- amorphous gallium-zinc oxide (1:5 Ga:Zn), O atom (bonded to 1 Ga and 2 Zn at 1.84 to 1.96 Å) (the lower in coupling of 2 such), defect-free, quenched sample 4: r2SCAN with semicore states (remark: such values missed their lab check; a learned potential made the glass) C_Q(¹⁷O) 2.66 MHz
- amorphous Ga-Zn oxide (Ga:Zn = 1:1), Ga atom (bonded to 4 O; 3.59 Å from the defect) at interstitial H (charge -1; as a hydroxyl; nearest metals Ga at 2.5 Å, Zn at 2.6 Å, Zn at 2.7 Å, Ga at 2.7 Å and Ga at 3.6 Å): HSE06 on r2SCAN geometries (remark: such values missed their lab check; a learned potential made the glass; metals trap two of the electrons; includes a lasting rearrangement of the glass) ⁷¹Ga quadrupolar coupling constant C_Q -17.1 MHz
- surface obtained by adsorbing 9.9 HBr per nm² on bare a-Al$_{2}$O$_{3}$, removal of one surface atom as AlBr3(g), 1.11 nm² cell: HSE06//r2SCAN+rVV10 (remark: not checked against measurements; a rebuilt layer, which a real surface needn't reach; an upper bound; one patch of a glass that a learned potential made) lowest-energy removal cost among the sites examined, any ligands taken off the surface 1.02 eV
- 4H-silicon carbide in #186, sulfur-on-carbon substitution next to a vanadium-on-silicon substitution, 4H polytype, charge +1, spin 1, on the quasi-cubic site of C and the quasi-cubic site of Si, about C3v symmetry, nucleus: S with 3 Si at 2.18 Å and 1 V at 2.31 Å, part of the defect, 2.31 Å from the atom with the most spin: PBEsol on HSE06 geometries (remark: the isotropic part lacks core polarization) isotropic component of the sulfur-33 hyperfine interaction -9.86 MHz, ³³S axial hyperfine coupling constant b (where A∥ = a + 2b) -0.35 MHz
- wurtzite AlN in which Ti replaces 2.08% of the cations and C replaces 2.08% of the anions, stress-free, one quasi-random Al47TiCN47 cell, uniform polarization reversal through the layered hexagonal structure: PBEsol (remark: not checked against measurements) polarization reversal barrier 182.8 meV per formula unit, E$_{reversed}$ − E$_{initial}$ (dopants fixed in place) 7.3 meV per formula unit, switched charge density along c divided by two (P$_{s}$) 132.8 μC cm⁻²
- interstitial H in amorphous In-Mg-Zn oxide (In:Mg:Zn = 3:1:2): r²SCAN (remark: a learned potential made the glass; not checked against measurements; the RPA puts such levels lower in energy) standard deviation of ε(+1/-1) across sites (hydride only for q = -1) 0.24 eV
- rhombohedral perovskite lanthanum aluminate, strontium-on-lanthanum substitution, net spin 1 μB at charge 0 and 0 μB at charge -1: HISS (remark: such values missed their lab check) photon energy of vertical emission on electron capture at charge 0, if radiative 4.27 eV, vertical optical transition energy for hole ionization at q = 0 1.89 eV
- Ru(CO)$_{5}$ on Al-precovered (14.9 nm⁻²), Al-terminated RuAl(100), 1.61 nm² cell: rev-vdW-DF2 (remark: an adsorbed state may be short-lived; the layer is metastable) d(Ru_ads–Al_surf), shortest 2.51 Å, d(C_ads–Al_surf), shortest 2.04 Å, d(O_ads–Al_surf), shortest 1.83 Å, length of the longest Ru-C bond within the adsorbed species 2.30 Å, length of the longest C-O bond within the adsorbed species 1.50 Å
- α-cristobalite SiO$_{2}$(101) with a single-silanol surface concentration of 4.9 × 10¹⁴ cm⁻², reaction O-H* + GeCl4 + NH3 → O-GeCl3* + NH3·HCl (first ligand exchange), 1.63 nm² cell: HSE06-D3(BJ)//r2SCAN+rVV10 calculated thin-slab E$_{g}$ including surface states prior to reaction 7.75 eV, E$_{HOMO}$ − E$_{vac}$ of the slab before the reaction step -9.19 eV, position of the initial slab's lowest empty electronic state relative to E$_{vac}$ -1.44 eV
- otherwise H-saturated Ge(110), reaction I* + H* → HI(g) (recombinative desorption) at two bonded surface atoms (Ge-I and Ge-H), 1.36 nm² cell: transition-state theory on HSE06-D3(BJ)//r2SCAN+rVV10 with a ωB97M-V cluster correction (remark: r2SCAN+rVV10 missed its lab check on barriers; the products lie above the transition state) common logarithm of the reaction rate constant over the barrier (s⁻¹) at T = 300 °C -4.8, common logarithm of the reaction rate constant over the barrier (s⁻¹) at T = 400 °C -2.1, common logarithm of the reaction rate constant over the barrier (s⁻¹) at T = 500 °C -0.1
- carbon in #227, substitutional magnesium impurity next to a native carbon interstitial, charge -2, C1 but nearly Cs symmetry, local vibrational mode: the 2nd highest of 2 found about its light atoms, mostly of atoms other than the defect's C: r²SCAN (remark: the defect has a further local mode, which wasn't calculated) harmonic frequency ω 1457 cm-1
- gas-phase dissociative electron attachment e⁻ + Fe(C2Me2)(CO)4 → Fe(CO)4⁻ + MeC≡CMe, C2Me2: 2-butyne: ωB97M-V//ωB97X-D3(BJ) (remark: not checked against measurements; the double hybrid and the other functionals disagree) thermodynamic threshold (T = 0 K) -0.94 eV
- Mg 4-mer on Si(111) with a complete CH$_{3}$ termination of one CH$_{3}$ on every top Si atom, unreacted with the surface: rev-vdW-DF2 (remark: the same calculation in r2SCAN+rVV10 missed its lab check) total energy difference, heaped or upright configuration minus flat-lying configuration -0.37 eV
- one Ne atom on free-standing pristine monolayer InSe, at the transition state for passing through: r2SCAN+rVV10 out-of-plane distance from the sheet's midplane 2.14 Å, AIM atomic charge q(Ne) -0.11 e, shortest guest–sheet Ne–In distance 2.56 Å, shortest guest–sheet Ne–Se distance 2.61 Å, rim widening, average in-plane displacement of the nearest In atoms away from the permeant 0.16 Å, rim widening, average in-plane displacement of the nearest Se atoms away from the permeant 0.25 Å
- Zn2SnO4 (P4122) with Si on 6.25% of the Zn sites (1.5×10²¹ cm⁻³), periodic array of neutral dopants, site beside 4 O, at the undoped r2SCAN lattice, site symmetry 2, no spin-orbit coupling: HSE06 on r2SCAN geometries (remark: not checked against measurements; another form is close in energy, and other methods may prefer it) Fermi energy measured from the bottom of the conduction band in the dopant-free host with as many added electrons and a uniform neutralizing background 2.069 eV
- cubic rocksalt (B1) ZnO doped with aluminum on 12.5% of the cation sites, charge-balanced by vacancies on 6.25% of the cation sites, stress-free, one quasi-random Zn39Al6O48 cell: r²SCAN a lattice parameter 4.230 Å
- copper in #225, random distribution of Nb on the Cu sublattice, 5.8 per 100 lattice sites: PBEsol d$_{min}$(Nb–Nb) 2.54 Å, d$_{min}$(Nb–Cu) 2.54 Å, d$_{min}$(Cu–Cu) 2.44 Å
- zinc-blende Si$_{0.5}$Ge$_{0.5}$ in #216, phosphorus-on-germanium substitution next to a silicon vacancy, an ordered alloy, charge -1, C3v symmetry, atom: the defect's P, with 3 Si as neighbours: r²SCAN (remark: the ground state's spin is unsure; another spin is lower in r2SCAN) Einstein wavenumber ν̃_E in the stiffest direction with the remaining atoms held fixed 324 cm-1, Einstein wavenumber along the intermediate principal axis (all other atoms fixed) 324 cm-1, single-atom vibrational frequency in the softest direction with all other atoms frozen 223 cm-1
- an adlayer of atomic F on Al-terminated NiAl(100), 1.0 nm² cell: rev-vdW-DF2 (remark: not checked against measurements; the surface itself rearranges) mean reaction energy per adsorbate for forming the adlayer from F$_{2}$(g), at 14.1 nm⁻² -4.63 eV
- iodine loss from adsorbed SiClI (SiClI* → SiCl* + I*) on the Si/Ti-terminated C54-TiSi$_{2}$(131) slab with bulk axes a < b < c: r2SCAN+rVV10//rev-vdW-DF2 (remark: the same calculation in rev-vdW-DF2 missed its lab check; no saddle was found on the path; further bonds break past the saddle) maximum energy along the proposed reaction path, relative to the adsorbed reactant 0.00 eV
- magnesium oxide in #225, chromium-on-magnesium substitution, charge 0, spin 2, about D4h symmetry: HSE06 net spin magnetization summed over all Cr sites 3.66 electrons, net spin magnetization summed over all Mg sites 0.03 electrons, net spin magnetization summed over all O sites 0.30 electrons
- a-Ga$_{2}$O$_{3}$, one Kr atom, at one cell's lowest site, centred 2.38 Å from the nearest atom of the undisturbed glass, closest contact Kr to O 2.68 Å: r2SCAN on r2SCAN+rVV10 geometries (remark: not checked against measurements; a learned potential made the glass) E$_{sol}$ (vs. free gas, < 0 if bound) 1.61 eV
- Ca single atom on pristine GaS monolayer, free-standing: rev-vdW-DF2 on r2SCAN+rVV10 geometries (remark: not checked against measurements) cross-layer diffusion barrier starting at the landing site 2.47 eV
- nickel monosilicide in #62, freestanding (001) thin film (t = 1.11 nm), 16 atomic layers, both faces Si-terminated and cut 0.59 Å above the next Ni layer, with 5.9 N atoms/nm² adsorbed in an ordered layer on the top face: r²SCAN optimized spacing between layers 1 and 2, counted from the top surface 0.771 Å, optimized spacing between layers 2 and 3, counted from the top surface 0.649 Å, optimized spacing between layers 3 and 4, counted from the top surface 0.488 Å